r2SCAN+rVV10 run on bare (110) face of molybdenum, reaction HCOOH → CHO2* + H* (by C-H scission), supercell area of 1.12 nm² (remark: this method missed its lab check on barriers) finished: activation energy E_a referenced to the adsorbed state = 0.40 eV, saddle-point energy relative to the isolated reactants = -1.53 eV
r2SCAN+rVV10 run on otherwise H-covered Si(001)-2×1, with one C atom just under the site, reaction SiHCl3(g) → SiHCl2* + Cl* (dissociative adsorption) at the two atoms of one dimer (bare Si and bare Si), 2.36 nm² cell (remark: this method missed its lab check on barriers) finished: E_a (relative to the adsorbed state) = 0.16 eV, energy of the transition state above the separated reactants = -0.24 eV, energy barrier of the reverse step = 2.37 eV, effective energy barrier (largest climb from any state to any later state on the path) = 0.16 eV
HSE06-D3(BJ)//r2SCAN+rVV10 with a ωB97M-V cluster correction run on low-quartz SiO2 (0001) surface covered with geminal silanols at 9.7 OH groups per nm², etch step (*O)SiF3 + HBr(g) → *OH + SiBrF3(g) (HBr breaking the last Si-O back bond; once the site has reacted with 1 HF), in-plane cell area of 1.44 nm² (remark: r2SCAN+rVV10 missed its lab check on barriers) finished: forward barrier from the adsorbed state = 1.63 eV, ΔE_TS vs. isolated reactants = 1.38 eV, reverse barrier height measured from the adsorbed product state = 1.39 eV, overall activation energy (maximum energy rise from any state to any later state, desorption included) = 1.63 eV
rev-vdW-DF2//r2SCAN+rVV10 run on clean GaAs(001)-c(4×4)β, strained by +3.0% in its plane, reaction 2 As (top layer) → As2(g) + a dimer vacancy (desorption of a group V dimer) at the two atoms of one dimer (bare As and bare As), the dimer is the middle one of its block, 1.35 nm² cell (remark: not checked against measurements; for the first to leave a perfect terrace; no saddle was found) finished: activation energy E_a = 4.07 eV
RPBE//r2SCAN+rVV10 run on Nb(110) with 4.9 Cl/nm² on the terrace, etch step *NbOCl + *Cl → NbOCl2(g) (the Nb is an adatom, and takes Cl from the terrace), cell area 1.23 nm² (remark: not checked against measurements; the saddle may be that of another motion) finished: energy barrier = 0.58 eV, E_a,rev (from the adsorbed products) = 0.10 eV
RPBE//r2SCAN+rVV10 run on clean α-Al2O3(0001) surface, etch step CH3F(g) → CH3 (on 1 O) + F (on 1 Al) (CH3F breaking its C-F bond), cell area 1.37 nm² (remark: not checked against measurements) finished: activation energy E_a, referenced to the adsorbed state = 1.21 eV, ΔE_TS (relative to the separated reactants) = 0.76 eV, E_b,rev = 1.98 eV
HSE06-D3(BJ)//r2SCAN+rVV10 run on fluorinated rutile GeO2(110), with 5.6 terminal F and 5.6 bridging F per nm², etch step *GeF2 + HF(g) → *GeF2-F + H (on 1 O) (HF splitting its H-F bond), at a site with one Ge that starts bonded to O at 1.84, O at 1.84, O at 1.86, O at 1.86, F at 1.92 and F at 1.92 Å, 1.07 nm² cell (remark: not checked against measurements; other bonds change too; sensitive to the slab's thickness) finished: forward barrier from the adsorbed state = 2.04 eV, ΔE_TS vs. isolated reactants = 1.76 eV
r2SCAN+rVV10 run on clean Si(001)-(2×1) apart from the reaction site, reaction SbH* → Sb* + H* (decomposition of an adsorbed fragment; the group's H moves to a surface Si atom that is two bonds from its site) bridging the two atoms of one dimer (Si and Si), surface supercell of 2.36 nm² (remark: this method missed its lab check on barriers) finished: activation energy E_a = 0.39 eV, energy barrier of the reverse step = 0.85 eV
r2SCAN+rVV10 run on Ag(111) surface, no adsorbates or surface termination groups, reaction MoO2Cl2 → MoO2Cl* + Cl* (dissociative adsorption), surface supercell of 1.15 nm² (remark: this method missed its lab check on barriers; the saddle may be that of another motion) finished: ΔE‡ (from the start of the path) = 0.09 eV, energy of the transition state above the separated reactants = -0.87 eV, energy barrier of the reverse step = 0.12 eV, effective energy barrier (largest climb from any state to any later state on the path) = 0.09 eV
RPBE//r2SCAN+rVV10 run on InN(10-10) surface without adsorbates, reaction Si (adatom) + In (top layer) → Si (top layer) + In (adatom) (an adatom's exchange into the top layer), surface supercell of 1.61 nm² (remark: not checked against measurements; a carrier lies partly on the slab's underside; its electronic state is in doubt) finished: activation energy from an intermediate = 0.89 eV, energy barrier of the reverse step = 3.31 eV
HSE06-D3(BJ)//r2SCAN+rVV10 with a CCSD(T) cluster correction run on otherwise H-passivated Si(110) surface, reaction CH3* + H* → CH4(g) (recombinative desorption) at two bonded surface atoms (Ge-CH3 and Ge-H), surface supercell of 1.25 nm² (remark: r2SCAN+rVV10 missed its lab check on barriers) finished: ΔE‡ (from the start of the path) = 2.88 eV, activation energy of the reverse reaction starting from the adsorbed products = 1.85 eV
rev-vdW-DF2//r2SCAN+rVV10 run on amorphous WO3 with 4.1 OH per nm² (a model of tungsten's native oxide), reaction O-H* + HfCp2Me2 → O-Hf(C5H5)Me2* + CpH (HfCp2Me2 = bis(cyclopentadienyl)dimethylhafnium), 1.46 nm² cell (remark: r2SCAN+rVV10 missed its lab check on barriers; a higher saddle may lie on the way; an unconfirmed saddle; one patch of a glass that a learned potential made) finished: activation energy E_a referenced to the adsorbed state = 1.16 eV, saddle-point energy relative to the isolated reactants = 0.33 eV
r2SCAN+rVV10 run on bare W(110), reaction MoCl5 → MoCl4* + Cl* (dissociative adsorption), 1.13 nm² cell (remark: this method missed its lab check on barriers; no saddle was found) finished: ΔE‡ (from the start of the path) = 0.00 eV
ωB97M-V//r2SCAN+rVV10 run on fluorinated wurtzite ZnO(10-10) with 11.9 F/nm², ligand transfer F* + B(CH3)3 → CH3* + BF(CH3)2, which hands CH3 to a top Zn atom (originally bonded to 4 F and 1 O), cell area 1.34 nm² (remark: r2SCAN+rVV10 missed its lab check on barriers; the surface is metastable, as it has a lower form) finished: activation energy E_a, referenced to the adsorbed state = 0.65 eV, ΔE_TS (relative to the separated reactants) = 0.17 eV, E_a,rev (from the adsorbed products) = 0.81 eV, overall energy barrier, desorption included (largest energy rise from any state to any later state) = 0.65 eV
HSE06-D3(BJ)//r2SCAN+rVV10 run on amorphous HfO2 with 6.7 OH per nm², reaction Mo(CO)6 → Mo(CO)5* + CO, 1.19 nm² cell (remark: r2SCAN+rVV10 missed its lab check on barriers; one patch of a glass that a learned potential made) finished: activation energy E_a referenced to the adsorbed state = 1.21 eV, saddle-point energy relative to the isolated reactants = 0.24 eV
rev-vdW-DF2//r2SCAN+rVV10 run on clean Ge(001)-(2×1) surface, reaction SiH4(g) → SiH3* + H* (dissociative adsorption; SiH3 goes to the Ge atom and H to the Ga atom) at the two atoms of one dimer (bare Ge and bare Ga), surface supercell of 2.56 nm² (remark: r2SCAN+rVV10 missed its lab check on barriers) finished: E_a (relative to the adsorbed state) = 0.80 eV, energy of the transition state above the separated reactants = 0.55 eV, energy barrier of the reverse step = 1.25 eV, effective energy barrier (largest climb from any state to any later state on the path) = 0.80 eV